Computed values

crystal  symmetry  system  functional  remark  result
a-Ga-Zn-O (cation ratio Ga:Zn = 1:1)  -  Ga atom (bonded to 5 O; 2.61 Å from the defect) at interstitial H (charge -1; as a hydroxyl; nearest metals Zn at 2.6 Å, Ga at 2.6 Å, Zn at 2.7 Å, Zn at 2.8 Å and Ga at 2.9 Å)  DFT (r2SCAN)  not checked against measurements; a learned potential made the glass; metals trap two of the electrons; without the cell's charged background, about 0.2 eV higher per unit of positive charge; with the core hole its sign may differ  initial-state ΔBE(Ga 1s) vs. the Ga mean in the defect-free film -0.18 eV; initial-state ΔBE(Ga 1s) vs. the same atom without the defect -0.28 eV
a-InGaZnO₄  -  O atom (bonded to 1 In, 1 Ga and 2 Zn; 2.69 Å from the defect) at an O vacancy with one H 2.3 Å away (charge -1; as H on metal; the missing O was bonded to 1 In and 2 Ga; the metals nearest to the vacant site are Ga at 1.5 Å, Zn at 1.6 Å, Zn at 2.3 Å, Ga at 2.5 Å and Ga at 3.0 Å)  DFT (r2SCAN)  not checked against measurements; a learned potential made the glass; metals trap two of the electrons, and in HSE06 such forms are almost never as stable as charge +1; without the cell's charged background, about 0.2 eV higher per unit of positive charge; with the core hole its sign may differ  initial-state ΔBE(O 1s) vs. the O mean in the defect-free film 0.50 eV; initial-state ΔBE(O 1s) vs. the same atom without the defect 0.12 eV
dimerized Si(100) (2×1) with a single F chemisorbed on every dimer atom  -  one impact of a neutral 50 eV Ar atom, incident along the surface normal, impact point 0.1 Å from the centre of the widest gap among the topmost atoms, path 1.89 Å from Si at 1.2 Å below the top and 0.15 Å from Si at 2.5 Å below the top, substrate at 0 K, depths relative to the highest host atom, positive downward  r2SCAN molecular dynamics  one trajectory, not a mean  kinetic energy of the impinging particle at a simulation time of 0.8 fs 50.03 eV; kinetic energy of the impinging particle at a simulation time of 5 fs 50.01 eV; kinetic energy of the impinging particle at a simulation time of 9.2 fs 49.94 eV; kinetic energy of the impinging particle at a simulation time of 13.4 fs 49.84 eV; kinetic energy of the impinging particle at a simulation time of 17.6 fs 49.33 eV; kinetic energy of the impinging particle at a simulation time of 21.8 fs 47.09 eV
rutile-type TiO₂ with 1 Bi and 1 Ta substituted on the Ti sublattice per 16-formula-unit cell  -  minimum-energy configuration among those tried, relaxed to σ = 0, SG P1, ideal rutile axes a ≤ b, one domain, 0 K, constant strain  r2SCAN+rVV10 with PBEsol's Born charges and ε∞  this method missed its lab check; the rutile cell can't hold a distortion that may lower it; functionals disagree on how polar it is; seems to include a switch that may be irreversible; the cell is polar, so this may be a frozen ferroelectric's response; undoped rutile TiO2 comes out much too soft  secant permittivity along c between ±1 MV/cm 333; change in c-axis polarization on applying 1 MV/cm along c with the stiffer polarity 24.09 μC/cm²; stored energy density U for a 1 MV/cm field in the less polarizable sense of the c axis 10.75 J/cm³; induced polarization at 1 MV/cm in the softer direction along the c axis 34.65 μC/cm²; c-axis energy storage density (ESD) at 1 MV/cm for the softer polarity 9.61 J/cm³
monoclinic-phase HfO₂(010) capacitor with Mo(110) electrodes and 5.6 excess O atoms per nm²  -  O atom (bonded to 3 Hf at 2.04 to 2.13 Å; 2.6 Å from the defect's centre; 3.8 Å into the monoclinic HfO2(010) from the electrode's outer plane) at interstitial H (1.6 Å into the monoclinic HfO2(010) from the electrode's outer plane) in a stack  r2SCAN ΔSCF  atoms' shifts narrowly missed their lab check; one small model of the interface; the oxide's binding energies are probably too high  O 1s XPS peak position in binding energy (E_F = 0, calibrated to one measured peak) 530.65 eV
non-crystalline SiO₂ with free OH at an areal density of 1.4 nm⁻²  -  etch step (*O)2SiF2 + Cl2(g) → (*O)SiClF2 + *OCl (Cl2 breaking the Si-O back bond; once the site has reacted with 1 HF), Si site with initial bond lengths Si-F 1.58, 1.58 Å and Si-O 1.59, 1.61 Å, breaking the 1.61 Å bond, 1.45 nm² cell  r2SCAN+rVV10  one patch of a glass that a learned potential made; one site of one small amorphous model; other bonds change too; the surface is metastable, as it has a lower form  transition-state shift in the cell's outward dipole moment, referenced to the surface before the step -0.01 e Å; change Δp in the outward component of the cell's electric dipole moment from the starting surface to the final state with products adsorbed -0.17 e Å
subsurface interstitial H under the Si/Ti-terminated Ti5Si3(0001) surface  -  the most weakly bound atom of an adsorbed layer of 10.4 H atoms/nm² (5 per cell), with the others left on the surface, most stable site up to 2.15 Å deep  rev-vdW-DF2  -  largest H-induced displacement of a host atom (all H atoms in the cell combined) 0.24 Å; energy cost of the host-lattice distortion caused by all H atoms in the cell together 0.32 eV
Sb_6 cluster on H-terminated 4H-SiC(0001) (one H per top-layer Si atom)  -  lowest-energy geometry found, no chemical reaction with the support  rev-vdW-DF2  the same calculation in r2SCAN+rVV10 missed its lab check; rests on an intact structure that is metastable against reacting with the surface  binding energy per atom relative to isolated adatoms (positive = bound) 2.32 eV; binding energy of one atom to the rest of the adsorbed cluster, relative to an isolated adatom (positive if bound) 2.86 eV
Pb₂ZrTiO₆  R3m  manganese atom occupying a zirconium lattice site  DFT (r2SCAN)  -  number of unpaired electrons per defect of charge +3 0.0; number of unpaired electrons per defect of charge +2 1; number of unpaired electrons per defect of charge 0 3; number of unpaired electrons per defect of charge -1 4; number of unpaired electrons per defect of charge -2 5; on-site magnetic moment of Mn in the +2 charge state, integrated over the PAW sphere 1.41 μB
CH₃OH* → CH₂OH* + H* on Mo(321) precovered with 2.7 CH₂CHCH₂/nm²  -  cell cross-section 1.11 nm^2  harmonic transition-state theory on optB88-vdW//rev-vdW-DF2  the same calculation in rev-vdW-DF2 missed its lab check on clean surfaces' barriers; the layer rearranges into a higher form than its reference, and a lower one may exist  log10 of the forward rate coefficient in s⁻¹ at 200 °C 5.2; log10 of the forward rate coefficient in s⁻¹ at 300 °C 6.5; log10 of the forward rate coefficient in s⁻¹ at 400 °C 7.4; log10 of the reverse rate coefficient in s⁻¹ per surface site at 300 °C, for unit coverages of the reacting species 1.3
monoclinic ZrO₂  P2₁/c  germanium–germanium defect pair (Ge_{Zr}–Ge_{Zr}), charge -1, spin 1/2, about C1 symmetry, nucleus: O with 1 Ge at 1.84 Å and 2 Zr at 2.07 to 2.15 Å, 1.84 Å from the atom with the most spin  r2SCAN on HSE06 geometries  this charge is never the stable one  ¹⁷O quadrupole coupling constant -3.63 MHz; net spin within the atom's Voronoi cell 0.080 electrons
amorphous In-Ga-Zn-O (In:Ga:Zn = 1:4:1)  -  O atom (bonded to 2 Ga and 1 Zn; 3.08 Å from the defect) at an O vacancy (charge +2; the missing O was bonded to 1 In and 2 Ga; nearest metals Ga at 2.6 Å, In at 2.6 Å, Ga at 2.8 Å, Ga at 3.0 Å and Ga at 3.2 Å)  DFT (r2SCAN)  not checked against measurements; a learned potential made the glass; without the cell's charged background, about 0.2 eV higher per unit of positive charge; with the core hole its sign may differ  initial-state ΔBE(O 1s) vs. the O mean in the defect-free film 0.58 eV; initial-state ΔBE(O 1s) vs. the same atom without the defect 0.25 eV
V_N + 2H defect close to the Si₃N₄/Si(001) interface  -  d_int = 2.1 Å (in a-Si₃N₄, from interface #1)  hybrid DFT (HSE06)  one site in one model; the defect moves or rebonds away from this site; includes a wider rearrangement of the stack; not checked against measurements  binding energy (positive if bound) relative to 2 separate atoms of interstitial H 4.3 Å into the amorphous Si3N4 (Fermi level at mid-gap of Si) 0.74 eV; binding energy (positive if bound) relative to 2 separate atoms of interstitial H 4.3 Å into the amorphous Si3N4 (Fermi level at the CBM of Si) 2.99 eV
θ-Al₂O₃  C2/m  migration of the S_{O}–v_{O} pair, path: the lowest for long-range travel along one line, charge 0  hybrid DFT (HSE06)  not checked against measurements  lowest principal value of the migration dipole tensor, P_saddle − ⟨P_ground⟩ with the ground state averaged over its orientations (positive when it dilates the lattice) 0.1 eV; intermediate principal value of the saddle-point elastic dipole tensor relative to the orientation-averaged ground state (positive = expansive) 6.0 eV; ΔP_max, largest principal elastic dipole of the transition state after subtracting the orientation-averaged ground-state dipole (positive for dilatation of the crystal) 15.3 eV
gaseous Me2S  -  name: dimethyl sulfide  binary-encounter-Bethe (BEB) theory on G0W0 levels//ωB97X-D3(BJ)  not checked against measurements  total ionization cross section at an incident electron energy of 70 eV 10.5 Å²; total ionization cross section at an incident electron energy of 100 eV 9.97 Å²; total ionization cross section at an incident electron energy of 200 eV 7.63 Å²; total ionization cross section at an incident electron energy of 500 eV 4.35 Å²; total ionization cross section at an incident electron energy of 1000 eV 2.60 Å²
MoB  I4₁/amd  -  hybrid DFT (HSE06)  not checked against measurements  A_FS (sum of spin-up and spin-down) 29.0 Å⁻²; average Fermi velocity 7.47 ×10⁵ m/s; N(E_F) 0.268 states/(eV atom)
hydroxylated (0001) slab of wurtzite ZnO (bridging OH: 5.6 nm⁻²)  -  surface Zn atom (bonded to 4 O; 1.2 Å below the adsorbate-free surface's top heavy atom; one of 2 alike) beside the adsorbed product of the step O-H* + In(acac)3 → O-In(acac)2* + Hacac, adsorbate coverage of 0.92 per nm²  PBEsol ΔSCF on r2SCAN+rVV10 geometries  its lab check passed, but had no case like this; the slab has an unscreened polarization field; the slab's own field lowers the top's lines by roughly 0.2 eV against the substrate's; the product may have lower forms  Zn 2p3/2 relative binding energy (substrate line set to zero) 0.21 eV
O vacancy in the vicinity of the a-HfO₂/a-La₂O₃ interface  -  within a-HfO₂, 5.2 Å beyond interface 2, first shell of 3 Hf  TASK  one site in one model; not converged with the cell's size; the same calculation in HSE06 missed its lab check  effective electron correlation energy, U_eff, of the defect in charge state -1 0.25 eV
wurtzite AlN  P63mc  Ge on Al's site next to Si on Al's site, charge -1, spin 1/2, about Cs symmetry, nucleus: Ge with 2 N at 2.03 Å, part of the defect and with the most spin  DD-PBE0 on HSE06 geometries  this charge is never the stable one  C_Q(⁷³Ge) 60.9 MHz; net spin within the atom's Voronoi cell 0.440 electrons
abstraction reaction Ta(CH₃)₃Cl₂ + Cl → Ta(CH₂)(CH₃)₂Cl₂ + HCl in the gas phase  -  -  transition-state theory with Eckart tunneling on ωB97M-V//ωB97X-D3(BJ)  not checked against measurements; overstated, as the saddle lies below the reactants  log₁₀ reaction probability per collision (100 °C, high-pressure limit) -0.7; log₁₀ reaction probability per collision (200 °C, high-pressure limit) -1.0; log₁₀ reaction probability per collision (300 °C, high-pressure limit) -1.2; log₁₀ reaction probability per collision (400 °C, high-pressure limit) -1.3
fluorinated (001) surface of monoclinic HfO₂ with a bridging F coverage of 7.6 nm⁻²  -  surface Hf atom (bonded to 4 O and 2 F, and to Br of the adsorbate; 1.1 Å below the adsorbate-free surface's top heavy atom) beside intact adsorbed HBr, adsorbate coverage of 0.95 per nm²  r2SCAN ΔSCF on r2SCAN+rVV10 geometries  its lab check passed, but had no case like this; one of several forms of this termination; the surface is metastable, as it has a lower form; at best metastable, as a reacted form is lower; less sure for a transition metal in a compound  Hf 4f7/2 relative binding energy (substrate line set to zero) 0.20 eV; initial-state Hf 4f7/2 chemical shift referenced to the substrate signal -0.06 eV; final-state term of ΔE_B(Hf 4f7/2) relative to the substrate peak 0.26 eV
NbSi₂  P6₂22  titanium diffusion via vacancies, Nb-site substitutional–vacancy pair, vacancy also on the Nb site  DFT (r2SCAN)  not checked against measurements; an upper bound; activation energies built on it missed their lab check  energy barrier for migration parallel to [001] 4.73 eV; upper-bound activation energy for migration in three dimensions 5.11 eV; highest transition-state energy among the impurity hops, referenced to the ground-state impurity–vacancy complex 4.21 eV
proton dissociation step [La(H₃SiO₄)(H₂O)₇]^2+ <=> [La(H₃SiO₄)(OH)(H₂O)₆]^+ + H^+ in water  -  ligand, in any protonation state: silicate  PBE0-D3(BJ)/SMD//B3LYP-D4 with 12 explicit outer waters  the same calculation in ωB97M-V/SMD missed its lab check; the method's mean absolute error on like measurements is 2.2 log units  acid dissociation constant (pKa) at 25 °C 7.1
wurtzite GaN with Zn on 12.5% of the cation sites and Ge on 12.5% of the cation sites  -  stress-free, one quasi-random Ga36Zn6Ge6N48 cell  hybrid DFT (HSE06)  this method missed its lab check  calculated band-gap energy (counting any defect levels) 2.3 eV